Simulation summary

r2SCAN predicts that a neutral La vacancy (V(La)) in Ca₄LaO(BO₃)₃ (lanthanum calcium oxyborate) (Cm) (La-rich) has a defect formation enthalpy ΔH_f of 13.04 eV.

r2SCAN predicts that a neutral N vacancy (V(N)) in IrNZr₃ (Cmcm) (N-rich) has a defect formation enthalpy ΔH_f of 4.29 eV.

r2SCAN predicts that a neutral O vacancy (V(O)) in delafossite CuO₂Y (R3̄m) (O-rich) has a defect formation enthalpy ΔH_f of 5.58 eV.

r2SCAN gives a neutral Ir vacancy in Mn2Ir (Cmcm) (Ir-rich) a defect formation enthalpy ΔH_f of 2.38 eV.

r2SCAN predicts that a neutral V vacancy in Mg2VN3 (Cmc21) (V-rich) has a defect formation enthalpy ΔH_f of 8.62 eV.

r2SCAN+rVV10 predicts that a neutral In vacancy (V(In)) in HgIn₄SeTe₂ (P2/m) (In-rich) has a defect formation enthalpy ΔH_f of 0.50 eV.

r2SCAN gives a neutral O vacancy (V(O)) in Ir₃O₈Ru (Immm) (O-rich) a defect formation enthalpy ΔH_f of 3.71 eV.

r2SCAN gives a neutral Cr vacancy (V(Cr)) in Cr₃KS₅ (C2/m) (Cr-rich) a defect formation enthalpy ΔH_f of 4.53 eV.